With transition-state theory on optB88-vdW//r²SCAN+rVV10, we obtain for the reaction Hf(NMe2)4 → Hf(NMe2)3* + NMe2* (Hf(NMe2)4 = tetrakis(dimethylamido)hafnium) at a full inhibitor layer of (dimethylamino)trimethylsilane (bound by SiMe3(NMe2) → SiC5H14N* + ½ H2; 2.0 per nm²) on bare Mo(110) (1.54 nm² cell, gas at 10 Pa) (remark: not checked against measurements; the inhibitors move aside, over an unknown barrier; with estimated vibrations) a log10 of the surface reaction rate constant relative to the adsorbed state, k in s⁻¹, T = 250 °C of -4.7.